DFT results

bare Ru(0001) surface relative to amorphous SiO2 with 4.1 OH nm⁻², initial uptake of RuO4 after the inhibitor hexafluoroacetylacetone (enol) (100 Pa; a layer with a one-molecule gap in each cell wherever it stays), precursor at 10 Pa / transition-state theory on rev-vdW-DF2//r2SCAN+rVV10 (no better than guessing on published processes) (remark: this method missed its lab check on sticking probabilities; first steps on ideal surfaces, not a film's selectivity; one patch of a glass that a learned potential made; the limits are for a further step that takes 1 s or no time; the slab has a lower form; this approach missed its lab check on selectivity; uptake on Ru(0001) may be too high) / log10 uptake-rate ratio, Ru(0001) over SiO2, at 150 °C (lower bound): 12.2 / log10 uptake-rate ratio, Ru(0001) over SiO2, at 250 °C (lower bound): 10.7 / log10 uptake-rate ratio, Ru(0001) over SiO2, at 350 °C (lower bound): 9.6 / upper bound for the uptake rate on Ru(0001) relative to that on SiO2, as log10, at 150 °C: 24.7 / upper bound for the uptake rate on Ru(0001) relative to that on SiO2, as log10, at 250 °C: 23.1 / upper bound for the uptake rate on Ru(0001) relative to that on SiO2, as log10, at 350 °C: 21.9